{"compound": "tetragonal La₂Ru₃IrGe₄", "space_group": "P4̄m2", "method": "DFT-r2SCAN", "elastic stiffness C11 [GPa]": 238, "elastic stiffness C12 [GPa]": 103, "elastic stiffness C13 [GPa]": 78.2, "elastic stiffness C33 [GPa]": 177, "elastic stiffness C44 [GPa]": 70.3, "elastic stiffness C66 [GPa]": 96.8}
{"compound": "monoclinic Cu₂B₂Se₃S", "space_group": "C2", "method": "DFT-r2SCAN", "elastic stiffness C46 [GPa]": -3.3}
{"compound": "monoclinic Sr₂LuNbO₆", "space_group": "P2₁/c", "method": "DFT-r2SCAN", "elastic stiffness C44 [GPa]": 87.3, "elastic stiffness C55 [GPa]": 80.4, "elastic stiffness C66 [GPa]": 91.3, "elastic stiffness C15 [GPa]": -1.0, "elastic stiffness C25 [GPa]": 4.4, "elastic stiffness C35 [GPa]": -5.3}
{"compound": "La6NiRuIn2", "space_group": "R-3", "method": "DFT-r2SCAN", "elastic stiffness C11 [GPa]": 61.2, "elastic stiffness C12 [GPa]": 41.3, "elastic stiffness C13 [GPa]": 38.1, "elastic stiffness C33 [GPa]": 59.5, "elastic stiffness C44 [GPa]": 13.6, "elastic stiffness C14 [GPa]": 3.3}
{"compound": "Ag6TeF12", "space_group": "R-3", "method": "DFT-r2SCAN", "elastic stiffness C15 [GPa]": -1.7}
{"compound": "orthorhombic Sc₆Au₅Ga", "space_group": "Cmmm", "method": "DFT-r2SCAN", "elastic stiffness C44 [GPa]": 37.9, "elastic stiffness C55 [GPa]": 58.0, "elastic stiffness C66 [GPa]": 31.3}
{"compound": "monoclinic Sn₆As₂Te₃Se", "space_group": "C2/m", "method": "r2SCAN+rVV10", "elastic stiffness C44 [GPa]": 42.4, "elastic stiffness C55 [GPa]": 20.9, "elastic stiffness C66 [GPa]": 16.6, "elastic stiffness C15 [GPa]": 12.3, "elastic stiffness C25 [GPa]": -7.3, "elastic stiffness C35 [GPa]": -6.7}
{"compound": "tetragonal FePt₁₂Zn₃", "space_group": "P4/mmm", "method": "DFT-r2SCAN", "elastic stiffness C11 [GPa]": 314, "elastic stiffness C12 [GPa]": 197, "elastic stiffness C13 [GPa]": 203, "elastic stiffness C33 [GPa]": 310, "elastic stiffness C44 [GPa]": 103, "elastic stiffness C66 [GPa]": 102}
{"compound": "tetragonal EuCuSF", "space_group": "P4/nmm", "method": "DFT-r2SCAN", "elastic stiffness C11 [GPa]": 139, "elastic stiffness C12 [GPa]": 40.6, "elastic stiffness C13 [GPa]": 56.6, "elastic stiffness C33 [GPa]": 108, "elastic stiffness C44 [GPa]": 43.7, "elastic stiffness C66 [GPa]": 27.8}
{"compound": "triclinic Ca₅Cu₂Ir₂O₁₂", "space_group": "P1", "method": "DFT-r2SCAN", "elastic stiffness C44 [GPa]": 52.0, "elastic stiffness C55 [GPa]": 34.1, "elastic stiffness C66 [GPa]": 46.7, "elastic stiffness C14 [GPa]": 4.3, "elastic stiffness C15 [GPa]": 3.5, "elastic stiffness C16 [GPa]": 6.6}
{"compound": "orthorhombic Sr₃Au₈Sn₃", "space_group": "Pnnm", "method": "DFT-r2SCAN", "elastic stiffness C11 [GPa]": 100, "elastic stiffness C12 [GPa]": 52.7, "elastic stiffness C13 [GPa]": 71.2, "elastic stiffness C22 [GPa]": 94.2, "elastic stiffness C23 [GPa]": 51.4, "elastic stiffness C33 [GPa]": 119}
{"compound": "Sr3Mg4In4", "space_group": "Immm", "method": "DFT-r2SCAN", "elastic stiffness C44 [GPa]": 19.2, "elastic stiffness C55 [GPa]": 24.0, "elastic stiffness C66 [GPa]": 34.9}
{"compound": "orthorhombic CsNdHgSe₃", "space_group": "Cmcm", "method": "r2SCAN+rVV10", "elastic stiffness C11 [GPa]": 60.5, "elastic stiffness C12 [GPa]": 16.6, "elastic stiffness C13 [GPa]": 11.2, "elastic stiffness C22 [GPa]": 32.8, "elastic stiffness C23 [GPa]": 11.2, "elastic stiffness C33 [GPa]": 78.8}
{"compound": "tetragonal Sc₂Co₆B", "space_group": "I4/mmm", "method": "DFT-r2SCAN", "elastic stiffness C11 [GPa]": 265, "elastic stiffness C12 [GPa]": 140, "elastic stiffness C13 [GPa]": 97.1, "elastic stiffness C33 [GPa]": 226, "elastic stiffness C44 [GPa]": 85.8, "elastic stiffness C66 [GPa]": 34.3}
{"compound": "tetragonal CoNiAs", "space_group": "P4/nmm", "method": "DFT-r2SCAN", "remark": "elastically unstable", "elastic stiffness C11 [GPa]": 273, "elastic stiffness C12 [GPa]": 130, "elastic stiffness C13 [GPa]": 133, "elastic stiffness C33 [GPa]": 352, "elastic stiffness C44 [GPa]": -4.0, "elastic stiffness C66 [GPa]": 79.5}
{"compound": "CsGdSiS4", "space_group": "P212121", "method": "r2SCAN+rVV10", "elastic stiffness C44 [GPa]": 11.9, "elastic stiffness C55 [GPa]": 7.4, "elastic stiffness C66 [GPa]": 16.3}
{"compound": "triclinic CoNb₃(PO₄)₆", "space_group": "P1", "method": "r2SCAN+U", "elastic stiffness C44 [GPa]": 33.3, "elastic stiffness C55 [GPa]": 29.6, "elastic stiffness C66 [GPa]": 54.0, "elastic stiffness C14 [GPa]": 3.1, "elastic stiffness C15 [GPa]": 7.5, "elastic stiffness C16 [GPa]": 1.5}
{"compound": "trigonal K₂Ga₂Sb₂O₇", "space_group": "P3̄m1", "method": "DFT-r2SCAN", "elastic stiffness C11 [GPa]": 136, "elastic stiffness C12 [GPa]": 59.6, "elastic stiffness C13 [GPa]": 16.0, "elastic stiffness C33 [GPa]": 52.2, "elastic stiffness C44 [GPa]": 9.7, "elastic stiffness C14 [GPa]": -0.1}
{"compound": "hexagonal DyCuPb", "space_group": "P6₃/mmc", "method": "DFT-r2SCAN", "elastic stiffness C11 [GPa]": 156, "elastic stiffness C12 [GPa]": 71.5, "elastic stiffness C13 [GPa]": 47.7, "elastic stiffness C33 [GPa]": 88.0, "elastic stiffness C44 [GPa]": 51.1}
{"compound": "Pd2ZrAl", "space_group": "P63/mmc", "method": "DFT-r2SCAN", "elastic stiffness C11 [GPa]": 234, "elastic stiffness C12 [GPa]": 134, "elastic stiffness C13 [GPa]": 110, "elastic stiffness C33 [GPa]": 253, "elastic stiffness C44 [GPa]": 43.6}
{"compound": "monoclinic Sr₃LaPt₂", "space_group": "C2/m", "method": "DFT-r2SCAN", "elastic stiffness C44 [GPa]": 8.9, "elastic stiffness C55 [GPa]": 11.0, "elastic stiffness C66 [GPa]": 21.6, "elastic stiffness C15 [GPa]": 2.7, "elastic stiffness C25 [GPa]": 0.7, "elastic stiffness C35 [GPa]": 6.6}
{"compound": "monoclinic Ba₃MgMo₂O₉", "space_group": "C2", "method": "r2SCAN+U", "elastic stiffness C46 [GPa]": -6.8}
{"compound": "cubic Na₁₁Li₅Ba₁₄N₆", "space_group": "F4̄3m", "method": "DFT-r2SCAN", "elastic stiffness C11 [GPa]": 18.4, "elastic stiffness C12 [GPa]": 5.0, "elastic stiffness C44 [GPa]": 3.7}
{"compound": "monoclinic SrMg₃Au", "space_group": "P2₁/m", "method": "DFT-r2SCAN", "elastic stiffness C46 [GPa]": 6.4}